Computed values

GGA-PBEsol run on ZrNCl, neutral Zr vacancy in a sheet, 24-atom cell (remark: doubtful) finished: ionization potential (IP) = 6.58 eV
r²SCAN run on Hf3TiS8 (space group P-3m1), sheet, 2 layers finished: ionization potential (IP) = 6.49 eV
r²SCAN run on (100) Al5P2As3 surface (space group I-4m2), 4.0 Å slab finished: ionization potential (IP) = 5.99 eV
HSE06@PBE run on (010) Al3InN4 surface (space group Cm), 6.4 Å slab finished: ionization potential (IP) = 6.44 eV